Calculated properties

## Pb3CdS4 in I4/mmm
r2SCAN meta-GGA results
cell volume per atom: 25.2 Å³ per atom

## Ca6CTeCl6 in P4/mmm
PET-OMat-S (machine-learned potential) results
shear modulus (VRH average): 21.77 GPa
VRH Young's modulus: 53.49 GPa
stiffness matrix element C11: 77.48 GPa
stiffness matrix element C12: 10.94 GPa
stiffness matrix element C13: 10.68 GPa
stiffness matrix element C33: 76.37 GPa

## Cu3Ta2 in I4/mmm
BLYP results
D(E) averaged from about 0.2 eV below to about 0.2 eV above EF: 0.811 states/eV per atom

## NiSrH6 in R-3m
HSE06 hybrid DFT results
cell volume per atom: 9.4 Å³ per atom